Formula & Symmetry & Case & Functional & Remark & Result \\
\hline
(-111)-oriented monoclinic HfO2 after surface hydroxylation (2.3 × 10¹⁴ terminal and 2.3 × 10¹⁴ bridging OH groups/cm²) & - & surface O atom (bonded to 3 Hf, and to Hf of the adsorbate; 1.2 Å below the adsorbate-free surface's top heavy atom) beside the adsorbed product of the step O-Hf(NEtMe)3* + O → O-Hf(NEtMe)2(NMeCHMe)* + OH (earlier: Hf(NEtMe)4 binds at O-H and loses NEtMe as HNEtMe), coverage 0.76 per nm² & r2SCAN+rVV10 & the product may have lower forms & shortest O-Hf bond distance 2.21 Å; d_max(O–Hf) 2.29 Å; O–Hf bond length to the adsorbate 2.16 Å \\
O vacancy with added NH near the interface of amorphous HfO2 on amorphous In2O3 & - & 0.6 Å into the amorphous In2O3 from interface 1 & TASK & one site in one model; a metastable level in HSE06; the glass itself may hold the carrier; the passivant doesn't stay bonded at the defect; the defect moves or rebonds away from this site; includes a wider rearrangement of the stack; the same calculation in HSE06 missed its lab check & Fermi level above the amorphous In2O3 VBM at which charge states +5 and +4 have equal formation energy 1.12 eV; Fermi level above the amorphous In2O3 VBM at which charge states +4 and +3 have equal formation energy 0.48 eV \\
hexacoordinate site on the (01-12) face of GaF3 & - & reaction GaBr* + 2 F* → Ga vacancy + GaF2Br(g) at a top Ga atom (originally bonded to 6 F), 2.01 nm² cell & RPBE//r2SCAN+rVV10 & not checked against measurements & energy required for desorption of the etch product 1.72 eV \\
CaSi2 & R-3m & complex formed by a vacant Si site and O in an interstitial position (Va(Si)–O(i)), vacancy on the 6c Si site whose nearest neighbor is Si at 2.38 Å & RPBE + defect scattering theory & not checked against measurements & orientationally averaged specific residual resistivity (dilute limit) 92.4 μΩ cm per at.% \\
SiC & P6_3mc & lattice C atom given an initial recoil energy, 4H polytype, on one of the polytype's inequivalent sites, bonded to 4 Si, 192-atom cell at 0 K, kicked along [-1 0.52 0.48 0.73], 45° from pointing at a bonded neighbour, on a line that passes 0.9 Å from the Si atom 4.3 Å ahead, one trajectory after a recoil of 27.1 eV & r2SCAN molecular dynamics & - & primary knock-on atom (PKA) kinetic energy Ek at a simulation time of 2.16 fs 24.80 eV; primary knock-on atom (PKA) kinetic energy Ek at a simulation time of 3.24 fs 22.32 eV; primary knock-on atom (PKA) kinetic energy Ek at a simulation time of 4.94 fs 18.58 eV; primary knock-on atom (PKA) kinetic energy Ek at a simulation time of 7.43 fs 16.37 eV; primary knock-on atom (PKA) kinetic energy Ek at a simulation time of 10.85 fs 13.23 eV; primary knock-on atom (PKA) kinetic energy Ek at a simulation time of 16.37 fs 6.79 eV \\
zinc-blende BN & - & Zn incorporated on the B sublattice, charge +1, spin 1, about C3v symmetry, nucleus: Zn with 4 N at 1.79 to 1.83 Å, part of the defect, 1.83 Å from the atom with the most spin & r2SCAN on HSE06 geometries & - & zinc-67 nuclear quadrupole coupling constant (NQCC) -38.5 MHz; spin-up minus spin-down electron count in the atom's Voronoi cell 0.135 electrons \\
thermal ALD of NbSi2 on Si-terminated NbSi2(10-12) from NbH3Cp2, then SiCl4, then H2 & - & doses: 10 Pa for 2 s then 100 Pa for 10 s then 100 Pa for 10 s, with 5 s purges & a mean-field microkinetic model on optB88-vdW//rev-vdW-DF2 (worse than guessing on published processes) & this model missed its lab check; the model has no sink for the precursor's carbon, so any that stays limits growth; saturation is unsure, as dense layers rebuild the surface; no growth of NbSi2, with solid SiC favoured; that may be false, as this functional puts deposition too far uphill & net Nb loading per cycle at T = 300 °C 0.00 atoms/nm²; net Si loading per cycle at T = 300 °C 0.00 atoms/nm² \\
gas-phase ion-pair formation e⁻ + TeH(hmds) → TeH⁻ + hmds⁺ (rearranged) + e⁻ & - & hmds: bis(trimethylsilyl)amido & PBE0-D3(BJ)//ωB97X-D3(BJ) & not checked against measurements & thermochemical reaction threshold ΔE(0 K) 5.89 eV \\
zinc-blende InP & F-43m & Mg on In's site next to interstitial H, charge 0, atom: P with 1 Mg at 2.45 Å and 3 In at 2.54 to 2.55 Å, 2.4 Å from the defect & HSE06 ΔSCF on r2SCAN geometries & such values missed their lab check, which had only other elements; one k-point can split like atoms by about 0.3 eV & P 2p core-level shift (CLS) referenced to the ideal bulk crystal -0.31 eV \\
TiN(001)/a-Ta2O5/TiN(001) stack with 5.2 extra O atoms per nm² & - & Ta atom (bonded to 5 O at 1.83 to 2.14 Å; 2.4 Å from the defect's centre; 3.3 Å into the amorphous Ta2O5 from the electrode's outer plane) at an O vacancy (1.9 Å into the amorphous Ta2O5 from the electrode's outer plane) in a stack & r2SCAN ΔSCF & atoms' shifts narrowly missed their lab check; one small model of the interface; a lower structure may be missing; a final state screened by an electron from the metal, up to 1 eV under the poorly screened one; the oxide's binding energies are probably too high & Ta 4f BE shift vs. TaF5(g) (solid from EF, gas from E_vac) -10.27 eV \\
gas-phase dissociation Cu(acac)(thf)⁻ (in loosely held pieces) → Cu(acac)⁻ + THF & - & acac: acetylacetonato, thf: tetrahydrofuran & ωB97M-V//ωB97X-D3(BJ) & not checked against measurements; the ion is at best metastable; a dipole-bound anion wouldn't show in this basis & 0 K dissociation energy 0.37 eV \\
O vacancy with added OH near the interface of nitrided SiO2 on the polar faces of 4H-SiC & - & 0.9 Å into the amorphous SiO2 from interface 1, the Si face, (0001), of 4H-SiC against nitrided SiO2 & HSE06 hybrid DFT & one site in one model; this method missed its lab check & Fermi contact coupling of 29Si at the atom carrying the most spin, charge state 0 -26.0 MHz \\